Computed values

According to r2SCAN, Ir3Sn2Zr2 [No. 160] has a Fermi-level density of states of 0.49 per eV per atom.